MgAu2Al (space group P63/mmc), zinc-on-aluminum substitution (Zn_Al), substitution level 1/8 | PET-OMAD-S (machine-learned potential) | substitution energy: 0.4 eV
Co3NiSi8 (space group Pm-3m), zinc-on-silicon substitution (Zn_Si), substitution level 1/16 | PET-OMAD-S (machine-learned potential) | substitution energy: 1.1 eV
Pt3S2Se4 (space group P3m1), antimony-on-sulfur substitution (Sb_S) (site 1 of 2), substitution level 1/8 | r2SCAN meta-GGA (remark: doubtful: it includes the strain energy of another functional's geometry) | substitution energy: 0.4 eV
WMo3S8 (space group P-6m2), gallium-on-tungsten substitution (Ga_W), substitution level 1/4 | MACE-MPA-0+D3(BJ) (machine-learned potential) | substitution energy: 2.9 eV